Within optB86b-vdW on r²SCAN geometries, vacancy-mediated potassium diffusion in TiSi2 (Cmcm) (replacing silicon, paired with a silicon vacancy, with a < c < b) (remark: not checked against measurements) is found to have an Eb(solute–vacancy), with Eb > 0 for attraction of 1.65 eV.
Pt2Si (I4/mmm) ([001] tensile deformation with full transverse and shear relaxation) was studied in r2SCAN (remark: past the first instability in r2SCAN), where its lateral strain normal to both the tensile axis and [100] at 32.5% elongation equals -6.0 %, its lateral strain normal to both the tensile axis and [100] at 35% elongation equals -6.3 %, its lateral strain normal to both the tensile axis and [100] at 37.5% elongation equals -6.6 %, its lateral strain normal to both the tensile axis and [100] at 40% elongation equals -6.8 %, its lateral strain normal to both the tensile axis and [100] at 42.5% elongation equals -7.0 % and its lateral strain normal to both the tensile axis and [100] at 45% elongation equals -7.2 %.
Within r2SCAN, Sn on La's site in hexagonal La2O3 (P-3m1) (net spin 0 μB at charge +1 and 1 μB at charge 0, in a metastable form at charge 0) (remark: one charge is never the lowest (negative U); such energies were too low in their lab check) is found to have a vertical excitation energy from the defect level to the CBM, initial charge state 0 of 3.42 eV.
Within HISS, a-In-Ge-O (In:Ge = 5:1) containing an H_i defect (155-atom cell, configuration 4, Fermi energy at the conduction band edge, ½H2 reference) (remark: a learned potential made the glass; not checked against measurements; includes a lasting rearrangement of the glass) is found to have a defect formation energy at the lowest-energy site (q = -1, OH beside two trapped electrons) of -0.46 eV.